Formula, System, Theory, Remark, Result
In–As bond cleavage in InCl2(H2O)-AsH2 (a cluster model of InAs) by H3PO4 in aqueous solution, "3 additional explicit waters, etchant concentration 1 mol/L, via initial coordination of the entering group to the metal", PBE0-D3(BJ)/SMD//B3LYP-D4, this method missed its lab check; includes the metal's uptake of water; the metal may hold too few waters, "relative Gibbs energy of the post-reaction complex (25 °C, separated reactants as zero) 22.7 kJ mol⁻¹"
TS1 structure on the aqueous-phase pathway for Al–O scission of AlF2(H2O)-OAl(OH)2(H2O) (a molecular model of Al2O3) by the HF2⁻ anion, "3 further explicit waters, etchant at 1 mol/L, a path on which the metal first binds the new group; at this point: Al-F forms and 2 H transfers", ωB97M-V/SMD//B3LYP-D4, -, Wiberg bond order (WBO) of the aluminum–oxygen bond to the leaving group 0.38; q_IAO(central Al) 1.51 e; leaving O atom charge (IAO) -0.91 e; Wiberg index of the developing Al···F bond 0.12
amorphous SiO2 with 4.1 OH/nm², "band of the Si-O stretch of OH bonded to Si (mixed with the bend of OH bonded to Si; motion of the slab's own bonds; the higher in wavenumber of 2 such; one mode per cell) at the reacting site before the step O-H* + O-SiH3* → (O)2SiH2* + H2 (earlier: SiH3(NiPr2) binds at O-H and loses NiPr2 as HNiPr2), cell area 1.5 nm²", PBEsol, "not checked against measurements; one small patch, and a learned potential made the glass; rough, from few k-points", "integrated IR absorption intensity per cell, summed over both in-plane polarisations 8.3 km/mol"
A-type La2O3, "oxygen vacancy defect neighboring a strontium dopant on a lanthanum site (Vac_O–Sr_La), lowest-energy structure taken separately for each charge", r²SCAN, the supercell may bias an open shell's anisotropy; not checked against measurements, "algebraically smallest eigenvalue of Pij, the elastic dipole tensor, in the 0 charge state (positive if the crystal expands) 2.2 eV; middle principal value of the elastic dipole tensor Pij at q = 0 (positive = expands the crystal) 5.7 eV; P1 in the 0 charge state (elastic dipole principal values ordered P1 ≥ P2 ≥ P3, positive for dilatation of the crystal) 6.4 eV"
"SrO-terminated tetragonal SrTiO3 (001), originally clean, after adsorbing 2.5 HBr per square nanometre", "removal of one surface atom as H2O(g), 1.21 nm² surface cell", rev-vdW-DF2//r2SCAN+rVV10, not checked against measurements; an upper bound, "energy of removal at the most favourable site found, using surface ligands where any are needed 1.19 eV"
an O vacancy near the interface of amorphous Al2O3 on monolayer MoS2, "2.1 Å into the amorphous Al2O3 from interface 1, at a site bonded to 3 Al, Fermi level at the VBM of monolayer MoS2, against O2 molecules", HISS, one site in one model; a nearby site is lower; a lower state of another sort isn't counted; includes a wider rearrangement of the stack; not converged with the cell's size; an unsure charge correction; a lower structure may be missing; not checked against measurements, formation energy of the +2 charge state 1.35 eV
Hf(cyclo[C(CH2)CHCHCHCH])(CH3O)(MeCp)(CH3) adsorbed on Hf/N-terminated HfN(100), -, rev-vdW-DF2, "this method missed its lab check; an adsorbate's ring lies on the surface, and has nearly left its metal", "formation energy ΔEf with respect to solid hafnium and gaseous CH4, H2O and H2 8.27 eV"
Co(0001) (clean surface), "C atom (in C2H5; bonded to 2 H and C, and to 3 Co of the surface) of the adsorbed product of the step ZnEt2 → ZnEt* + Et*, θ = 1.19 nm⁻²", PBEsol ΔSCF on r2SCAN+rVV10 geometries, "its lab check passed, but had no case like this; the product may have lower forms", "C 1s BE (vs. EF, one-point calibration to experiment) 284.27 eV"